DFT results

CrB-type YCo / DFT (r2SCAN) / net magnetic moment μ: 0.00 Bohr magnetons per atom; vs experimental value: YCo (amorphous): saturation moment per atom 0.3 μB (film, 4.2 K)
BiTeSe (P21/c) / DFT (r2SCAN) / net magnetic moment μ: 0.00 Bohr magnetons per atom
Nb5V2 (I4/mmm) / DFT (r2SCAN) / net magnetic moment μ: 0.00 Bohr magnetons per atom
RuO4 (P-43n) / DFT (r2SCAN) / net magnetic moment μ: 0.00 Bohr magnetons per atom
YZnAl (P6₃/mmc) / DFT (r2SCAN) / net magnetic moment μ: 0.00 Bohr magnetons per atom
Ge₄SbSe₅ (Immm) / r²SCAN+rVV10 / net magnetic moment μ: 0.00 Bohr magnetons per atom
InSiS3 (P-31m) / r²SCAN+rVV10 / net magnetic moment μ: 0.00 Bohr magnetons per atom
Fe₃₂O₃₅ (P1) / r²SCAN+U / net magnetic moment μ: 0.00 Bohr magnetons per atom
chalcostibite CuSbS2 (Pnma) / hybrid DFT (HSE06) / net magnetic moment μ: 0.00 Bohr magnetons per atom
Ga(NO₂)(NO₃)₄ (C2) / r²SCAN+rVV10 / net magnetic moment μ: 0.00 Bohr magnetons per atom
LiTa₃O₈ (C2/c) / r²SCAN+rVV10 / net magnetic moment μ: 0.00 Bohr magnetons per atom
CuVO₃ (R3c) / DFT (r2SCAN) / net magnetic moment μ: 0.00 Bohr magnetons per atom